Computed values

1. GaFe in Pm-3m, No. 221, in the unit cell of AgGa: rSCAN electronic density of states near the Fermi level (within about 0.2 eV) 1.021 states/eV per atom, mean Fermi velocity ⟨v_F⟩ 4.152 10⁵ m/s, degree of spin polarisation around E_F -63.07 %, maximum site-projected spin moment 3.067 μ_B
2. In2NiLu in Cmcm, No. 63: SCAN+rVV10 electronic density of states near the Fermi level (within about 0.2 eV) 0.390 states/eV per atom
3. TiAu4 in I4/m, -1.5% uniaxial strain along [110]: r2SCAN (remark: doubtful: the average over energy may be far from the value at the Fermi level itself, and can even change the other way) electronic density of states near the Fermi level (within about 0.2 eV) 0.642 states/eV per atom
4. Co3Ge in Fm-3m, No. 225: PBEsol+SOC electronic density of states near the Fermi level (within about 0.2 eV) 1.357 states/eV per atom, maximum site-projected spin moment 1.466 μ_B, magnitude of the largest atomic orbital magnetic moment 0.130 μ_B
5. CdNi5P in P4/mmm, No. 123: LDA (VWN) electronic density of states near the Fermi level (within about 0.2 eV) 0.801 states/eV per atom
6. In2AgCuNi2 in Amm2, No. 38: BEEF-vdW electronic density of states near the Fermi level (within about 0.2 eV) 0.473 states/eV per atom
7. Os3Cr in Pmmn, No. 59: r2SCAN electronic density of states near the Fermi level (within about 0.2 eV) 0.764 states/eV per atom, polycrystalline shear modulus in the Voigt-Reuss-Hill approximation 224.8 GPa, isotropic Young's modulus in the Voigt–Reuss–Hill (VRH) scheme 565.1 GPa, Poisson's ratio (Voigt–Reuss–Hill average) 0.257, longitudinal wave speed c_L in a polycrystal 5.975 km/s, transverse wave speed c_T in a polycrystalline solid 3.418 km/s
8. Ca2MgPt4Ge3 in P-4m2, -2% biaxial strain in the (110) plane: HISS electronic density of states near the Fermi level (within about 0.2 eV) 0.357 states/eV per atom
9. In2CuAg2Ni in P3m1, No. 156: LAK electronic density of states near the Fermi level (within about 0.2 eV) 0.306 states/eV per atom
10. Cu5Ni2Al in C2/m, No. 12, under an applied pressure of 10 GPa: PBEsol electronic density of states near the Fermi level (within about 0.2 eV) 0.380 states/eV per atom
11. AsTe in Fm-3m, No. 225: r2SCAN electronic density of states near the Fermi level (within about 0.2 eV) 0.480 states/eV per atom, mean Fermi velocity ⟨v_F⟩ 15.94 10⁵ m/s
12. CoV in P4/nmm, No. 129: r²SCAN-L electronic density of states near the Fermi level (within about 0.2 eV) 0.981 states/eV per atom, mean Fermi velocity ⟨v_F⟩ 2.312 10⁵ m/s, degree of spin polarisation around E_F -27.47 %, maximum site-projected spin moment 1.205 μ_B